{"formula": "tetragonal ScMn₅Sn₂C₂", "sg": "I4/mmm", "case": "-1.5% biaxial strain parallel to (110)", "xc": "DFT (PBE)", "(110) out-of-plane strain [%]": 1.831}
{"formula": "LaY", "sg": "P-6m2", "xc": "DFT-LDA", "electronic density of states near the Fermi level (within about 0.2 eV) [states/eV per atom]": 1.688, "mean Fermi speed [10⁵ m/s]": 2.981}
{"formula": "tetragonal LiNi₂O₂F", "sg": "P4/nmm", "xc": "r2SCAN meta-GGA", "net magnetic moment μ [Bohr magnetons per atom]": 0.00}
{"formula": "rhombohedral magnesium metastannate", "sg": "R32", "case": "at p = 5 GPa", "xc": "DFT (PBEsol)", "me* [m₀]": 0.27}